Q: What does r²SCAN+rVV10 give for C₃₂H₃₂N₂ (No. 2)?
A: The electron band mass is 4.90 m_e.

Q: What does r2SCAN give for Zr₂ON₂ (No. 5)?
A: The electron band mass is 1.70 m_e.

Task: estimate the r²SCAN+rVV10 result for C₃₈H₂₂Br₂N₂O₆Zn (No. 2).
Answer: electron band mass 4.60 m_e

Q: What does r2SCAN give for K2N2SO5 (Pnma)?
A: The electron band mass is 8.30 m_e.

Q: What does r2SCAN give for Nb₂CdRa₃O₉ (No. 164)?
A: The electron band mass is 1.80 m_e.

Task: estimate the r²SCAN+rVV10 result for copper nitrate (Cu(NO₃)₂) (No. 2).
Answer: electron band mass 9.00 m_e

Task: estimate the r²SCAN+rVV10 result for C₇H₆BNO₂ (No. 43).
Answer: electron band mass 18.00 m_e

Q: What does r2SCAN give for Rh₃Li₂NaO₆ (No. 12)?
A: The electron band mass is 1.40 m_e.

Q: What does r²SCAN+rVV10 give for Ag₂BaSe₂ (No. 139)?
A: The electron band mass is 0.18 m_e.

Task: estimate the r²SCAN+rVV10 result for Sr₂CsCl₅ (No. 71).
Answer: electron band mass 0.78 m_e

Q: What does r²SCAN+rVV10 give for KLiReBr6 (P-31c)?
A: The electron band mass is 9.20 m_e.

Q: What does r²SCAN+rVV10 give for C₁₄H₁₅ClN₂OPd (No. 2)?
A: The electron band mass is 6.10 m_e.

Task: estimate the r2SCAN result for La5Si3O13 (P63/m).
Answer: electron band mass 2.80 m_e

Task: estimate the r2SCAN result for Rb2KNpF6 (P21/c).
Answer: electron band mass 0.54 m_e

Task: estimate the r2SCAN result for CaHgC₂O₆ (No. 148).
Answer: electron band mass 0.96 m_e

Task: estimate the r²SCAN+rVV10 result for Mn₃Rb₂S₄ (No. 72).
Answer: electron band mass 5.20 m_e

Task: estimate the r2SCAN result for Cu₂K₃Cl₉ (No. 164).
Answer: electron band mass 0.76 m_e

Task: estimate the r2SCAN result for Mg9Si5 (R32).
Answer: electron band mass 0.37 m_e

Task: estimate the r²SCAN+rVV10 result for rubidium calcium chloride (RbCaCl₃) (No. 140).
Answer: electron band mass 0.43 m_e

Q: What does r2SCAN give for TbPmS₃ (No. 62)?
A: The electron band mass is 0.40 m_e.

Task: estimate the r²SCAN+rVV10 result for C6H6B2O4F2 (P-1).
Answer: electron band mass 1.20 m_e

Q: What does r²SCAN+rVV10 give for In5Br4Cl (R-3m)?
A: The electron band mass is 0.29 m_e.

Task: estimate the r2SCAN result for potassium thorium phosphate (KTh₂(PO₄)₃) (No. 15).
Answer: electron band mass 29.00 m_e

Task: estimate the r²SCAN+rVV10 result for C12H8P8 (P-1).
Answer: electron band mass 1.50 m_e

Task: estimate the r²SCAN+rVV10 result for PbSeBr6 (R-3).
Answer: electron band mass 0.69 m_e

Q: What does r2SCAN give for strontium orthotellurate (Sr₃TeO₆) (No. 14)?
A: The electron band mass is 0.50 m_e.

Q: What does r²SCAN+rVV10 give for MnBaCsS₄ (No. 11)?
A: The electron band mass is 1.40 m_e.

Q: What does r2SCAN give for strontium germanate (SrGeO₃) (No. 19)?
A: The electron band mass is 0.43 m_e.

Q: What does r²SCAN+U give for WFeMn₂O₆ (No. 1)?
A: The electron band mass is 3.20 m_e.

Task: estimate the r2SCAN result for Ba2AgScO4 (P4/mmm).
Answer: electron band mass 1.50 m_e

Q: What does r²SCAN+rVV10 give for CuYSrTe₂S (No. 63)?
A: The electron band mass is 0.47 m_e.

Q: What does r²SCAN+rVV10 give for IrAlBr₆ (No. 5)?
A: The electron band mass is 2.40 m_e.